CuAu-ordered Ga$_{0.5}$Al$_{0.5}$As [P$\bar{4}$m2, tetragonal] was studied in GGA-PBE, where its energy relative to the C222 order equals -0.075 meV/atom.
Within PET-MAD-S 1.6 (machine-learned potential), SnSi2Ge3 [I-4m2] is found to have an energy relative to the C222 order of 0.234 meV/atom.